DFT results

Q: What does r2SCAN give for Cs2Cu4ClF11 [Pnn2]?
A: The E_form is -2.0 eV per atom.

Q: What does r2SCAN give for intermetallic MoRh3 [Pm-3m]?
A: The E_form is -0.2 eV per atom.

Q: What does r2SCAN+U give for the thallium strontium manganese oxide TlSr2MnO5 [Ima2]?
A: The E_form is -2.3 eV per atom.

Task: estimate the PBE result for Ti3MoAl2 [P-3m1].
Answer: E_form -0.3 eV per atom